compound & case & theory & remark & result \\
\hline
Si(001)-2×1 surface without adsorbates & band of the Si-Si stretch of SiH2 bonded to Si (one mode per cell) at the reacting site after the step Si2H6(g) → Si2H5* + H* (at the two atoms of one dimer (bare Si and bare Si)), 2.4 nm² supercell & GGA-PBEsol & not checked against measurements; the product may have lower forms; rough, from few k-points & infrared intensity (per cell, summed over both in-plane directions) 10 km/mol \\
amorphous SiO₂ with 4.1 OH/nm² & band of the Si-O stretch of O bonded to Hf and Si (mixed with the Si-O stretch of OH bonded to Si; motion of the slab's own bonds; one mode per cell) at the reacting site before the step O-H* + O-Hf(C5H5)(NMe2)2* → (O)2Hf(C5H5)(NMe2)* + HNMe2 (earlier: HfCp(NMe2)3 binds at O-H and loses NMe2 as HNMe2), 1.5 nm² supercell & rev-vdW-DF2 & not checked against measurements; one small patch, and a learned potential made the glass & infrared intensity (per cell, field normal to the surface) 41 km/mol \\
hydroxylated α-Al₂O₃(0001) surface with 15.3 bridging OH groups per nm² & band of the bend of OH bonded to two Al (the 3rd highest in wavenumber of 4 such; 2 modes per cell) at the reacting site before the step O-H* + O-MoF5* → (O)2MoF4* + HF (earlier: MoF6 binds at O-H and loses F as HF), 1.4 nm² supercell & rev-vdW-DF2 & not checked against measurements; less sure, as it couples to atoms that were held & infrared intensity (per cell, field normal to the surface) 13 km/mol \\
(0001)-oriented β-Si₃N₄ with 6.0 NH₂ and 6.0 NH surface species per nm² & band of the antisymmetric N-H stretch of weakly hydrogen-bonded NH2 bonded to Si (one mode per cell) at the reacting site after the step N-H* + SiMe3Cl → N-SiMe3* + HCl, 1.5 nm² supercell & GGA-PBEsol & not checked against measurements; the product may have lower forms; rough, from few k-points & infrared intensity (per cell, summed over both in-plane directions) 140 km/mol \\
hydroxylated monoclinic HfO2(-111), with 2.3 terminal OH and 2.3 bridging OH per nm² & band of the skeletal bend at Hf bonded to F and six O (mixed with the skeletal bend at W bonded to five F and two O; the 2nd highest in wavenumber of 4 such; one mode per cell) at the reacting site after the step O-H* + WF6 → O-WF5* + HF, 1.3 nm² cell & rev-vdW-DF2 & not checked against measurements; the product may have lower forms & infrared intensity (per cell, field normal to the surface) 1.6 km/mol \\
otherwise H-terminated Ge(110) & band of the bend of H bonded to Ge and Si (the higher in wavenumber of 2 such; one mode per cell) at the reacting site after the step SiH3* → SiH* + H2(g) (at two bonded surface atoms (Ge-SiH3 and Ge-H)), 1.4 nm² supercell & GGA-PBEsol & not checked against measurements; the product may have lower forms & infrared intensity (per cell, field normal to the surface) 0.1 km/mol \\